## the reaction Al(N(CH3)2)(dmap)* → Al(dmap)* + N(CH3)2* on Al-terminated NiAl(100), dmap: 1-dimethylamino-2-propoxide
harmonic transition-state theory on r2SCAN+rVV10//rev-vdW-DF2 results
remark: the same calculation in rev-vdW-DF2 missed its lab check on barriers
decadic logarithm of the forward rate coefficient in s⁻¹ at 200 °C: 5.1
decadic logarithm of the forward rate coefficient in s⁻¹ at 300 °C: 6.6
decadic logarithm of the forward rate coefficient in s⁻¹ at 400 °C: 7.7
lg(k_rev/s⁻¹) at 300 °C, site-normalised, unit coverages: 4.7

## splitting of surface-bound CH3OH into surface-bound CH2OH and one hydrogen adatom on the molybdenum/silicon-terminated (110) face of tetragonal MoSi2
harmonic transition-state theory on rev-vdW-DF2 results
remark: this method missed its lab check on barriers; the barrier may be too low, as DFT didn't follow the whole path
decadic logarithm of the forward rate coefficient in s⁻¹ at 200 °C: 0.6
decadic logarithm of the forward rate coefficient in s⁻¹ at 300 °C: 2.7
decadic logarithm of the forward rate coefficient in s⁻¹ at 400 °C: 4.2
lg(k_rev/s⁻¹) at 300 °C, site-normalised, unit coverages: 6.3
log₁₀ of the surface reaction probability per collision from the gas phase at 300 °C: -6.3

## the reaction WO2Cl2* → WO2Cl* + Cl* on Si-terminated tetragonal WSi2(112) precovered with 4.0 N(CH3)2 per nm², 1.24 nm² cell
harmonic transition-state theory on rev-vdW-DF2 results
remark: this method missed its lab check on clean surfaces' barriers; the surface itself rearranges; the layer rearranges into a higher form than its reference, and a lower one may exist; the saddle has no imaginary mode on a rigid slab; may be too fast, as any rise to the separated fragments isn't counted
decadic logarithm of the forward rate coefficient in s⁻¹ at 200 °C: 4.1
decadic logarithm of the forward rate coefficient in s⁻¹ at 300 °C: 5.5
decadic logarithm of the forward rate coefficient in s⁻¹ at 400 °C: 6.6

## the reaction Mo(NH2)(PF3)5* → Mo(NH2)(PF3)4* + PF3* on Mo/N-terminated β-Mo2N(001)
harmonic transition-state theory on rev-vdW-DF2 results
remark: this method missed its lab check on barriers
decadic logarithm of the forward rate coefficient in s⁻¹ at 200 °C: 4.9
decadic logarithm of the forward rate coefficient in s⁻¹ at 300 °C: 6.3
decadic logarithm of the forward rate coefficient in s⁻¹ at 400 °C: 7.2
lg(k_rev/s⁻¹) at 300 °C, site-normalised, unit coverages: -15.4

## dissociation of adsorbed CH3CH(CH3)OH into adsorbed CH3CH(CH2)OH and H on F-precovered Mo(110) (10.7 F atoms per nm²), in-plane cell area 1.12 nm²
harmonic transition-state theory on r2SCAN+rVV10//rev-vdW-DF2 results
remark: the same calculation in rev-vdW-DF2 missed its lab check on clean surfaces' barriers; the layer has a lower arrangement that the search missed; the layer rearranges into a higher form than its reference, and a lower one may exist; may be too fast, as any rise to the separated fragments isn't counted
decadic logarithm of the forward rate coefficient in s⁻¹ at 200 °C: 1.0
decadic logarithm of the forward rate coefficient in s⁻¹ at 300 °C: 2.9
decadic logarithm of the forward rate coefficient in s⁻¹ at 400 °C: 4.3

## dissociation of adsorbed CH3F into adsorbed CH3 and F on Ni/Si-terminated NiSi(010) (b < a < c setting)
harmonic transition-state theory on RPBE//rev-vdW-DF2 results
remark: a structure isn't fully relaxed; the reactant is unbound in this method, so this means little
decadic logarithm of the forward rate coefficient in s⁻¹ at 200 °C: 5.8
decadic logarithm of the forward rate coefficient in s⁻¹ at 300 °C: 7.0
decadic logarithm of the forward rate coefficient in s⁻¹ at 400 °C: 7.8

## the reaction Cu(hfac)(vtms)* → Cu(vtms)* + hfac* on Al-terminated θ-CuAl2(001) precovered with 1.6 hfac per nm², 1.83 nm² cell, hfac: hexafluoroacetylacetonate, vtms: vinyltrimethylsilane, SiC5H12
harmonic transition-state theory on rev-vdW-DF2 results
remark: this method missed its lab check on clean surfaces' barriers; the surface itself rearranges; the layer rearranges into a higher form than its reference, and a lower one may exist; may be too fast, as any rise to the separated fragments isn't counted
decadic logarithm of the forward rate coefficient in s⁻¹ at 200 °C: 2.5
decadic logarithm of the forward rate coefficient in s⁻¹ at 300 °C: 4.4
decadic logarithm of the forward rate coefficient in s⁻¹ at 400 °C: 5.7

## reaction Ir(C2H4)2(Cp)* + O* → Ir(C2H4)2* + cyclo[CH(O)CHCHCHCH]* on Ir(111) precovered with 5.0 O per nm², in-plane cell area 1.61 nm²
harmonic transition-state theory on rev-vdW-DF2 results
remark: this method missed its lab check on clean surfaces' barriers; the path may rise further; only an estimate, as no saddle converged; may be too fast, as any rise to the separated fragments isn't counted
base-10 logarithm of the per-site forward rate constant in s⁻¹ at 200 °C and unit coverages: -1.8
base-10 logarithm of the per-site forward rate constant in s⁻¹ at 300 °C and unit coverages: 0.9
base-10 logarithm of the per-site forward rate constant in s⁻¹ at 400 °C and unit coverages: 2.8

## reaction Ru(cyclo[C(C(CH3)2)CHCHC(CH3)CHCH])(chd)* → Ru(chd)* + cyclo[C(C(CH3)2)CHCHC(CH3)CHCH]* on Ru(10-11), chd: 1,3-cyclohexadiene
harmonic transition-state theory on RPBE//rev-vdW-DF2 results
remark: an adsorbate's ring lies on the surface, and has nearly left its metal; the saddle has no imaginary mode on a rigid slab; the barrier may be too low, as DFT didn't follow the whole path
decadic logarithm of the forward rate coefficient in s⁻¹ at 200 °C: 7.1
decadic logarithm of the forward rate coefficient in s⁻¹ at 300 °C: 8.1
decadic logarithm of the forward rate coefficient in s⁻¹ at 400 °C: 8.8
lg(k_rev/s⁻¹) at 300 °C, site-normalised, unit coverages: 0.8

## adsorbed AlH3I → adsorbed AlH3 + adsorbed I on η2-CuAl(001) with Al/Cu termination, lattice axes labelled so that b < c < a
harmonic transition-state theory on rev-vdW-DF2 results
remark: this method missed its lab check on barriers
decadic logarithm of the forward rate coefficient in s⁻¹ at 200 °C: 8.3
decadic logarithm of the forward rate coefficient in s⁻¹ at 300 °C: 9.0
decadic logarithm of the forward rate coefficient in s⁻¹ at 400 °C: 9.5
lg(k_rev/s⁻¹) at 300 °C, site-normalised, unit coverages: 8.1

## reaction Rh(MeCp)(chd)* → Rh(cyclo[CH2CHCHCHCHCH])(MeCp)* + H* on Rh(211) precovered with 7.9 NH per nm², 1.78 nm² cell, chd: 1,3-cyclohexadiene
harmonic transition-state theory on RPBE//rev-vdW-DF2 results
remark: the barrier may be too low, as DFT didn't follow the whole path; may be too fast, as any rise to the separated fragments isn't counted; the reactant is unbound in this method, so this means little
decadic logarithm of the forward rate coefficient in s⁻¹ at 200 °C: -33.9
decadic logarithm of the forward rate coefficient in s⁻¹ at 300 °C: -26.2
decadic logarithm of the forward rate coefficient in s⁻¹ at 400 °C: -20.8

## the reaction Si3H8* → SiH3SiH2SiH2* + H* on Si-terminated CoSi2(111) precovered with 3.4 acac per nm², 1.49 nm² cell, acac: acetylacetonate
harmonic transition-state theory on RPBE//rev-vdW-DF2 results
remark: the layer has a lower arrangement that the search missed; the reactant is unbound in this method, so this means little
decadic logarithm of the forward rate coefficient in s⁻¹ at 200 °C: -14.7
decadic logarithm of the forward rate coefficient in s⁻¹ at 300 °C: -10.2
decadic logarithm of the forward rate coefficient in s⁻¹ at 400 °C: -7.0